Simulation summary

PtSnS (P213), nitrogen substitutional on sulfur (NS), 1 of 8 replaced
functional: DFT-PBE
theoretical widest band gap in the vicinity of the Fermi level: 0.524 eV
theoretical highest occupied to lowest unoccupied eigenvalue gap: 0.000 eV

CoNi2Si6 (1 0 0) surface (I4/mmm), slab thickness = 5.7 Å
functional: DFT-PBE
average DOS within approximately ±0.2 eV of the Fermi level: 0.522 states/eV per atom

Al4P2AsSb (R3m), selenium substitutional on antimony (SeSb), 1 of 4 replaced
functional: DFT-r2SCAN
remark: doubtful
net magnetic moment of the simulation cell (spin only): 0.210 μ_B
maximum site-projected spin moment: 0.015 μ_B

Ta2WPtGe4 (Pm)
functional: PET-OMat-S (machine-learned potential)
atomic volume: 16.5 Å³ per atom